DFT results

N5 Sn2 Ti3 [C2/m, No. 12] by GGA-PBEsol -> E_form -0.74 eV per atom
Au4 Ti1 [C2/m, No. 12], Bi substitutional on Ti, 1 out of 6 by LDA (remark: doubtful: it includes the strain energy of another functional's geometry) -> substitution energy E_sub 2.66 eV
(100)-oriented Ag4 Ba1 Sb2 surface [P4_2/mnm, No. 136], d_slab = 12.7 Å by WC -> surface energy σ 0.73 J m⁻²
C8 Hf2 Nb2 Ta3 Ti1 [P1, No. 1] by MACE-MPA-0 (machine-learned potential) -> bulk modulus B 323 GPa
Pd1 Si1 Zr1 [Pnma, No. 62], neutral vacant Si site, 24-atom supercell, elemental reference states by BEEF-vdW -> defect formation energy 3.25 eV
delafossite LaCuO2 [R-3m], Nb substituting for La, 1 in 8 by r²SCAN -> length of lattice vector a 3.796 angstrom, length of lattice vector c 16.68 angstrom, mean dopant–neighbour distance over the 6 closest atoms 2.123 angstrom, change in cell volume per atom -4.108 %
Se1 Te3 Zr2 [P-3m1, No. 164], nanosheet, 1-layer by rVV10 -> E_form -0.83 eV per atom
In3Ga4P5As2 [R3m], Zn substituting for Ga (site 3 of 4), 1 in 12 by HSE06 -> computed widest DOS gap near the Fermi level E_F 1.137 eV, computed energy gap between occupied and unoccupied states 0.000 eV
Fe2 Pb1 Rh8 Sn3 Zn2 [I4/mmm, No. 139] by HSE06 -> magnetization M 0.54 μB/atom
As1 Ge5 La8 [I-4, No. 82], neutral vacant Ge site (site 2 of 2), calculated in a cell of 28 atoms by GGA-PBEsol -> average DOS within approximately ±0.4 eV of the Fermi level 0.820 states/eV per atom
O5 S1 Sn1 [C2/c, No. 15] by PBEsol+D3(BJ) (remark: doubtful: it includes the strain energy of another functional's geometry) -> E_form -1.53 eV per atom
AuAg5Zn6 [Cmmm] by GGA-PBEsol -> lowest zone-center optical phonon frequency (negative if imaginary) 21.27 cm^-1
(010)-oriented La2 N4 W1 surface [Fddd, No. 70], d_slab = 5.3 Å by MACE-MPA-0+D3(BJ) (machine-learned potential) -> surface energy σ 1.27 J m⁻²
Rh4Al [I4/m], (110) surface, 12.6 Å film by HSE06 (remark: doubtful: it includes the strain energy of another functional's geometry) -> surface energy σ 2.53 J m⁻²
Cr1 Te4 Ti2, (110)-oriented film, thickness t ≈ 7 Å (ordered-cell indices), S substitution at the outermost Te sites by r²SCAN (remark: doubtful) -> EA 4.66 eV
As3 La2 P1 Pd4 [P-4m2, No. 115], neutral vacant Pd site (site 3 of 3), calculated in a cell of 40 atoms by r²SCAN -> average DOS within approximately ±0.4 eV of the Fermi level 0.408 states/eV per atom
Ge2 Si4 Sn1 [C2, No. 5], P substitutional on Si (site 2 of 8), 1 out of 16 by r²SCAN -> length of lattice vector a 5.686 angstrom, lattice parameter b 39.25 angstrom, length of lattice vector c 4.030 angstrom, mean dopant–neighbour distance over the 4 closest atoms 2.393 angstrom, change in cell volume per atom -0.481 %
Bi1 La3 N1 P1 [P2_1/m, No. 11], neutral vacant La site (5-fold site), calculated in a cell of 24 atoms by r²SCAN -> average DOS within approximately ±0.4 eV of the Fermi level 0.534 states/eV per atom
Hf6 Ni1 Pt1 Rh8 [I4/mmm, No. 139] by GGA-PBEsol -> V/N 15.8 Å^3/atom
C1 Cr4 N3 Nb4 [Amm2, No. 38], neutral O interstitial, 24-atom supercell, elemental reference states by GGA-PBEsol -> defect formation energy 2.07 eV
Al4 Ga4 Se5 Te3 [P3m1, No. 156], Cl substitutional on Se (site 2 of 5), 1 out of 20 by r²SCAN+D4 (remark: doubtful: the moment doesn't fit the electron count, so bands are partly filled on this k-mesh) -> M_tot per cell 0.778 μ_B, largest local magnetic moment (spin contribution) 0.053 μ_B
Cs4 Ir1 O4 [C2/m, No. 12] by HSE06 (remark: doubtful: the run may have ended in a false, metastable or unconverged electronic or spin state) -> computed bandgap energy 1.51 eV
C7 Ta6 W1 [P-1, No. 2], neutral B interstitial, calculated in a cell of 42 atoms by r²SCAN+D3(BJ) -> average DOS within approximately ±0.4 eV of the Fermi level 0.308 states/eV per atom
(001)-oriented Ag4 Au4 Pt1 surface [I4/mmm, No. 139], d_slab = 6.2 Å by PET-OMAD-S (machine-learned potential) -> surface energy σ 1.28 J m⁻²